Calculated properties

Q: What does HSE give for MnPd2PtNi4 (P4/mmm)?
A: The K0 is 140 GPa.

Task: estimate the r²SCAN result for Zn4S2SeTe (P3m1).
Answer: unit-cell parameter a 3.985 Å, c-axis length 26.18 Å, ρ 4.909 g/cm³, average nearest-neighbour interatomic distance 2.394 Å, minimum first-shell distance around S 2.320 Å and longest S bond length in the first coordination shell 2.404 Å